Computed values

a collision-limit estimate on ωB97M-V//PBE0-D3(BJ) with Lindemann falloff gives the gas-phase reaction AlCp → Al + Cp (remark: not checked against measurements) a common logarithm of an upper bound to k in s⁻¹ at 300 °C, N2 bath gas at 100 Pa of -18.6.

PBEsol + Landauer transport gives the fcc Rh(111)/Ta-terminated rocksalt TaN(111)/fcc Rh(111) heterostructure with a TaN thickness of 7 atomic planes (listed from the bottom up, matched at 4:3:4 surface cells, strained by up to 0.1%, each crystal's close-packed rows turned from the last one's by 30° then 30°, the two leads aligned) (remark: the same calculation in r2SCAN missed its lab check on sharp joins of pure metals; an idealized interface) a specific resistance of 1.17 fΩ m², a mean electron reflection probability of 72.2 % and a Landauer–Büttiker conductance per unit area of 0.6147 ×10¹⁵ S/m².

HSE06 ΔSCF on r²SCAN geometries predicts that an In atom (with a share of the trapped electrons; neighbours O at 2.12, 2.33 and 2.40 Å; H at 2.43 Å; nearest metal In at 2.84 Å; 1.89 Å from the defect) at an O vacancy holding one H (charge -1; as H on metal; the missing O was bonded to 3 In and 1 Zn; nearest metals In at 1.9 Å, Zn at 2.3 Å, In at 2.3 Å, In at 2.5 Å and In at 3.7 Å) in amorphous mixed oxide of indium, gallium and zinc in the atomic proportions 5:1:3 (remark: not checked against measurements; a learned potential made the glass; it may ionize in a larger cell; metals trap two of the electrons, and in HSE06 such forms are almost never as stable as charge +1; without the cell's charged background, about 0.2 eV higher per unit of positive charge) has a XPS chemical shift ΔE_b of the In 3d level relative to its mean in the defect-free film of -0.40 eV.

ωB97X-D3(BJ) predicts that gaseous Ta(vinyl)F4⁺ (doublet, cation of: tetrafluoro(vinyl)tantalum) has a charge on the Ta atom from Hirshfeld population analysis (HPA) of 1.14 e, a Hirshfeld (stockholder) charge on the ethenyl ligand of 0.40 e, a Hirshfeld partial charge on each fluorine atom of -0.13 e, a Hirshfeld atomic spin population of tantalum of 0.09, a vinyl Hirshfeld spin population of 0.88 and a Hirshfeld N_α − N_β for each F atom of 0.00.